1. dehydrated amorphous SiO2 with 1.4 free OH groups per nm² and strained, exposed Si atoms, reaction [C6H5N]H* + HfCl4 → [C6H5N]HfCl3* + HCl at a full inhibitor layer of aniline (bound by aniline → C6H6N* + H*; 1.4 per nm²), less one molecule per cell,, surface cell area 1.45 nm², p = 10 Pa: transition-state theory on r2SCAN+rVV10 (remark: not checked against measurements; an unconfirmed saddle; one patch of a glass that a learned potential made; the slab has a lower form; with estimated vibrations) base-10 logarithm of the per-site net rate in s⁻¹ at 150 °C, assuming no competing reactions -9.2, base-10 logarithm of the per-site net rate in s⁻¹ at 250 °C, assuming no competing reactions -5.3, base-10 logarithm of the per-site net rate in s⁻¹ at 350 °C, assuming no competing reactions -4.3
2. O-precovered Ru(0001) (θ = 0.25 ML, hcp hollows, 2×2 structure), tetrakis(dimethylamido)hafnium adsorbed, surface cell area 1.01 nm²: transition-state theory on optB88-vdW//r2SCAN+rVV10 (remark: not checked against measurements; crowded by its periodic images) Arrhenius activation energy of molecular desorption at 250 °C 2.72 eV, log10 of the first-order rate constant for molecular desorption in s⁻¹ at 150 °C -8.7, log10 of the first-order rate constant for molecular desorption in s⁻¹ at 250 °C -2.4, log10 of the first-order rate constant for molecular desorption in s⁻¹ at 350 °C 1.8, log10 of the first-order rate constant for molecular desorption in s⁻¹ at 450 °C 4.8
3. InGaZnO4 [P2/m], magnesium–oxygen complex (Mg(Zn)–O(i)), Ga and Zn ordered in rows, charge +2, C1 symmetry, local vibrational mode: the only one: r2SCAN meta-GGA (remark: its lab check passed, but had no case like this) harmonic ¹⁶O → ¹⁸O isotope shift for the defect O atom -28.1 cm⁻¹, ν_harm(¹⁸O) − ν_harm(¹⁶O) for substitution of one oxygen atom 1.45 Å from the O of the defect -13.6 cm⁻¹
4. Mo(110), with half a layer of O in threefold hollows (2×1), O atom (bonded to N, and to Mo of the surface) of intact adsorbed N2O, coverage 0.89 per nm²: r2SCAN ΔSCF on r2SCAN+rVV10 geometries (remark: not checked against measurements; at best metastable, as a reacted form is lower) O 1s core-level shift (CLS) from O bound to N in gas-phase N2O after conversion to the vacuum scale by adding the adsorbate-free surface's work function -5.86 eV, initial-state part of BE(O 1s) + Φ(adsorbate-free surface) − BE(1s of N-bonded O in N2O gas) -1.04 eV, O 1s final-state shift (screening part only) vs. N-bonded O in N2O(g), after adding the adsorbate-free surface work function -4.82 eV
5. non-crystalline HfO2 with 6.7 surface OH groups per square nanometer, (cyclopentadienyl)tris(dimethylamido)hafnium adsorbed on a full inhibitor layer of (dimethylamino)trimethylsilane (bound by SiMe3(NMe2) + H* → SiC3H9* + C2H7N; 2.5 per nm²), surface cell area 1.19 nm², p = 10 Pa: transition-state theory on rev-vdW-DF2//r2SCAN+rVV10 (remark: not checked against measurements; one patch of a glass that a learned potential made; with estimated vibrations) log10 of the equilibrium fractional coverage by the intact molecule at 250 °C, ignoring reactions -9.2
6. NH2/H-terminated Si(100)-(2×1) (one of each per dimer, all NH2 on the same side of the dimer row), Mg atom (bonded to 7 C, and to 2 N of the surface) of intact adsorbed MgCp2, coverage = 0.85/nm2: PBEsol ΔSCF on r2SCAN+rVV10 geometries (remark: not checked against measurements; partly dissociated, with a bond stretched by over 18%) core-level Mg 2p3/2 binding-energy shift (relative to Mg bonded to 10 C in gaseous MgCp2) -2.32 eV
7. bare C54-TiSi2(001), tetrakis(dimethylamido)hafnium adsorbed on a full inhibitor layer of trimethoxy(propyl)silane (bound by Si(nPr)(OMe)3 → SiC5H13O2* + CH3O*; 1.3 per nm²), less one molecule per cell,, 1.57 nm² cell: optB88-vdW//r2SCAN+rVV10 (remark: not checked against measurements; the slab has a lower form) adsorption energy for molecular (undissociated) adsorption, negative if favourable -3.44 eV
8. CNH2/β-Mo2N(001) (mixed Mo/N termination): optB88-vdW//rev-vdW-DF2 (remark: the same calculation in rev-vdW-DF2 missed its lab check) formation energy relative to CH4(g), NH3(g) and H2(g) 0.45 eV